{"formula": "rhombohedral perovskite LAO", "case": "lanthanum–oxygen divacancy (V_La–V_O), most stable configuration of each charge state", "xc": "hybrid DFT (HSE06)", "remark": "rough, as the host's stress is far from linear; the supercell may bias an open shell's anisotropy; depends on the cell's size; it may have changed its form; a charge isn't stable at this strain; not checked against measurements", "transition level above the valence band top at +1% strain under uniaxial stress along [100] in the most favourable orientation (+1/0) [eV]": 0.544}